DFT results

Calculations on a Pca2_1 Hf₀.₅Zr₀.₅O₂ (001) slab in vacuum (6 cation layers) (polar axis c, Hf and Zr in alternate planes, in-plane lattice relaxed, with areas as cut, with 1 × (OH⁻ added on the positive face and H⁺ added on the negative face) per 26 Å² cell) with r2SCAN+rVV10 (remark: not checked against measurements) yield a lower principal in-plane strain from the bulk's lattice (positive if tensile) of -1.71 %, a higher principal in-plane strain from the bulk's lattice (positive if tensile) of 1.22 % and an energy gained by relaxing the in-plane lattice of 11.9 meV per cation.
Calculations on a free-standing (111) film of 2 cation layers cut from polar orthorhombic (Pca21) HfO2 (polar axis c, in-plane lattice relaxed, with areas as cut, bare, faces named by its polarization as cut) with r2SCAN+rVV10 (remark: not checked against measurements; the film left that phase as it relaxed, and what it became depends on the search) yield a lower principal in-plane strain from the bulk's lattice (positive if tensile) of -8.86 %, a higher principal in-plane strain from the bulk's lattice (positive if tensile) of -6.34 % and an energy gained by relaxing the in-plane lattice of 305.7 meV per cation.